First-principles data

the reactant complex of the gas-phase insertion TaI5 + SiCl2 → Ta(SiCl2I)I4, singlet by ωB97X-D3(BJ) => Ta–I separation for the bond that undergoes scission in the reaction 2.85 Å, MBO(Ta–I) for the bond broken during the reaction 0.69, Ta–Si distance (bond formed in the reaction) 3.67 Å, tantalum-silicon bond order from Mayer analysis for the bond that the reaction forms 0.03, Si–I distance (bond formed in the reaction) 2.67 Å, silicon-iodine bond order from Mayer analysis for the bond that the reaction forms 0.71
the reactant complex of the gas-phase abstraction TaI5 + SiH3 → TaI4 + SiH3I, doublet by ωB97X-D3(BJ) => Ta–I separation for the bond that undergoes scission in the reaction 2.67 Å, MBO(Ta–I) for the bond broken during the reaction 1.14, Si–I distance (bond formed in the reaction) 3.47 Å, silicon-iodine bond order from Mayer analysis for the bond that the reaction forms 0.09
reactant adduct in the vapor-phase ligand-exchange step TaI₅ + AlH₃ → TaHI₄ + AlH₂I, singlet by ωB97X-D3(BJ) => Ta–I separation for the bond that undergoes scission in the reaction 2.75 Å, MBO(Ta–I) for the bond broken during the reaction 0.90, Al–H separation for the bond that undergoes scission in the reaction 1.60 Å, MBO(Al–H) for the bond broken during the reaction 0.93, Ta–H distance (bond formed in the reaction) 3.87 Å, tantalum-hydrogen bond order from Mayer analysis for the bond that the reaction forms 0.00
product complex for the gas-phase ligand-exchange reaction TaI₅ + Al(C₂H₅)₃ → Ta(C₂H₅)I₄ + Al(C₂H₅)₂I, singlet by ωB97X-D3(BJ) => Ta–I separation for the bond that undergoes scission in the reaction 2.88 Å, MBO(Ta–I) for the bond broken during the reaction 0.72, Al–C separation for the bond that undergoes scission in the reaction 3.64 Å, MBO(Al–C) for the bond broken during the reaction 0.00, Ta–C distance (bond formed in the reaction) 2.19 Å, tantalum-carbon bond order from Mayer analysis for the bond that the reaction forms 1.07